Computed values

rhombohedral lanthanum dibromide (R3m), freestanding sheet, 2 layers | rev-vdW-DF2 | mean nearest-neighbour distance 3.042 Å | geometric thickness (center to center of the outermost atoms) 10.78 Å | average interlayer spacing 6.926 Å
SnNi2Y2, (010)-cut slab, about 11 Å thick, with Pd for the outermost Ni | DFT (PBEsol) | mean nearest-neighbour distance 2.637 Å | geometric thickness (center to center of the outermost atoms) 10.62 Å | shortest interatomic distance between a substituted site and the remainder of the film 2.397 Å
tetragonal Bi2Mg2Ba (I4/mmm), (101) facet, 4.4 Å film | hybrid DFT (HSE06) | mean nearest-neighbour distance 2.965 Å | extent of the slab's atomic coordinates along the surface normal 2.639 Å | shortest interatomic distance 2.833 Å
trigonal Al2Ir3Mn (P-3m1), (10-10) facet, 7.3 Å film | DFT (PBEsol) | mean nearest-neighbour distance 2.486 Å | extent of the slab's atomic coordinates along the surface normal 5.938 Å | shortest interatomic distance 2.412 Å
monoclinic RuTa2Si2 (C2/m), (100) facet, 8.6 Å film | DFT (r2SCAN) | mean nearest-neighbour distance 2.479 Å | extent of the slab's atomic coordinates along the surface normal 7.760 Å | shortest interatomic distance 2.331 Å
Cd2Zn3S4Se (Imm2), (100) surface, 5.9 Å film | hybrid DFT (HSE06) | mean nearest-neighbour distance 2.367 Å | extent of the slab's atomic coordinates along the surface normal 4.525 Å | shortest interatomic distance 2.295 Å
tetragonal PbCs2Cl2Br2 (I4/mmm), (001) facet, 8.9 Å film | hybrid DFT (HSE06) | mean nearest-neighbour distance 3.157 Å | extent of the slab's atomic coordinates along the surface normal 6.011 Å | shortest interatomic distance 2.841 Å
CoCu2Al (C2/m), (010) surface, 8.1 Å film | DFT (r2SCAN) | mean nearest-neighbour distance 2.430 Å | extent of the slab's atomic coordinates along the surface normal 6.733 Å | shortest interatomic distance 2.418 Å
rhombohedral zinc(II) selenide (R3m), (11-20) facet, 6.0 Å film | hybrid DFT (HSE06) | mean nearest-neighbour distance 2.406 Å | extent of the slab's atomic coordinates along the surface normal 4.319 Å | shortest interatomic distance 2.377 Å
MnFeSi2 (P21), (100) surface, 8.9 Å film | DFT (PBEsol) | mean nearest-neighbour distance 2.285 Å | extent of the slab's atomic coordinates along the surface normal 7.519 Å | shortest interatomic distance 2.262 Å
VB2, (10-11) film, about 8 Å thick, with Hf for the outermost V | DFT (PBEsol) | mean nearest-neighbour distance 1.886 Å | geometric thickness (center to center of the outermost atoms) 6.495 Å | shortest interatomic distance between a substituted site and the remainder of the film 2.247 Å
monoclinic ZnSb2 (P2_1/c), (001) facet, 12.9 Å film | hybrid DFT (HSE06) | mean nearest-neighbour distance 2.632 Å | extent of the slab's atomic coordinates along the surface normal 12.33 Å | shortest interatomic distance 2.578 Å
rhombohedral Zn4CdSe4Te (R3m), (11-20) facet, 6.1 Å film | hybrid DFT (HSE06) | mean nearest-neighbour distance 2.465 Å | extent of the slab's atomic coordinates along the surface normal 5.149 Å | shortest interatomic distance 2.397 Å
monoclinic BeCs2O2 (C2/m), (010) facet, 11.7 Å film | hybrid DFT (HSE06) | mean nearest-neighbour distance 2.029 Å | extent of the slab's atomic coordinates along the surface normal 9.219 Å | shortest interatomic distance 1.507 Å
rhombohedral RhMg2Sr (R3m), (11-20) facet, 9.2 Å film | DFT (r2SCAN) | mean nearest-neighbour distance 2.721 Å | extent of the slab's atomic coordinates along the surface normal 7.131 Å | shortest interatomic distance 2.535 Å
monoclinic Au9Ti (C2/m), (010) facet, 8.0 Å film | DFT (r2SCAN) | mean nearest-neighbour distance 2.789 Å | extent of the slab's atomic coordinates along the surface normal 6.242 Å | shortest interatomic distance 2.682 Å